r2SCAN+rVV10 run on Si(111):H with one H per top Si, etch step (*Si)SiBr3 + Br2(g) → *SiBr + SiBr4(g) (Br2 breaking the last Si-Si back bond), in-plane supercell area: 1.15 nm2 finished: Si-Br distance at the transition state (a bond that the reaction forms, shorter of two) = 2.87 Å, Si-Br distance at the transition state (a bond that the reaction forms, longer of two) = 4.60 Å, Br-Br distance at the transition state (a bond that the reaction breaks) = 2.47 Å, Si-Si distance at the transition state (a bond that the reaction breaks) = 2.81 Å, lower bound on the transition state's imaginary frequency = 64 cm-1